## Ta2NbSi3C6 (P3m1, trigonal), Ge at the C position (Ge(C)) (site 6 of 6), 1 in 24
LDA results
remark: doubtful: it includes the strain energy of another functional's geometry
substitution energy E_sub: 2.8 eV

## CaPd2GeP (Fmm2, orthorhombic)
r2SCAN results
density of electronic states g(E) within roughly 0.4 eV on either side of the Fermi level: 0.435 states/eV per atom

## CaMnIn4Se8 (R3m), S substituting for Se (next to 4 In), 1 in 16
PBEsol results
substitution energy E_sub: -0.1 eV

## Na2AgCl3 (C2/m, monoclinic)
evGW0@r²SCAN results
calculated largest spacing between adjacent energy levels near the Fermi level: 5.082 eV
calculated E_LUMO − E_HOMO: 5.082 eV

## Sc4CoCu3(110) (P4/mmm, tetragonal), 4.5 Å film
PBEsol results
mean nearest-neighbour distance: 2.500 Å
separation of the film's two opposite outermost atomic planes: 2.404 Å
separation of the closest pair of atoms: 2.415 Å

## Ta2CS2 (tantalum carbosulfide), neutral C vacancy (V(C)) in a sheet, 35-atom cell
HSE06 results
density of electronic states g(E) within roughly 0.4 eV on either side of the Fermi level: 0.258 states/eV per atom

## NbRu3Ge2(101) (P4/mmm, tetragonal), 8.6 Å film
HSE06 results
calculated E_gap: 0.0 eV

## NbMoS2Se2 (P-6m2, hexagonal), neutral Se vacancy (V(Se)), 24-atom cell, from the pure elements
r²SCAN+D3(BJ) results
energy of formation: 3.2 eV

## stannite-type Cu2CdSiTe4, Sc at the Cd position (Sc(Cd)), 1 in 4
r2SCAN results
unit-cell edge length a: 6.177 Å
cell length c: 11.80 Å
mean dopant–neighbour distance over the 4 closest atoms: 2.827 Å
atomic volume change ΔΩ/Ω_0: 0.511 %

## ScRh6P4 (P-6), Ag substituting for Rh (11-fold site), 1 in 18
PBEsol results
substitution energy E_sub: 1.9 eV

## AgMnSe2 (P-3m1, trigonal)
PBEsol results
polycrystalline longitudinal elastic wave velocity v_l: 3.667 km s⁻¹
transverse acoustic velocity v_T in polycrystalline form: 1.390 km s⁻¹
elastic Debye temperature θ_D: 175.5 K

## La3Ga6Si5Ge (R3, rhombohedral)
PBEsol results
mean atomic volume: 21 Å³ per atom

## Sr3Au4Al2 (C2/m, monoclinic), Pt at the Au position (Pt(Au)) (3-fold site), 1 in 12
optB88-vdW results
density of electronic states g(E) within roughly 0.4 eV on either side of the Fermi level: 0.548 states/eV per atom

## Zr2V3Al (R-3m, rhombohedral)
PET-OMAD-S (machine-learned potential) results
Hill-averaged shear modulus G_H: 36.07 GPa
E_VRH: 98.68 GPa
second-order elastic constant C11: 170.3 GPa
second-order elastic constant C12: 126.1 GPa
second-order elastic constant C13: 81.00 GPa
second-order elastic constant C33: 204.7 GPa

## CaAl2O4 (monocalcium aluminate) (P21/m, monoclinic), Ge at the O position (Ge(O)) (site 2 of 4), 1 in 32
DD-r²SCANH results
calculated largest spacing between adjacent energy levels near the Fermi level: 3.976 eV
calculated E_LUMO − E_HOMO: 3.976 eV

## MgHgTe2 (Pmn21, orthorhombic)
AM05 results
heat of formation: -0.5 eV per atom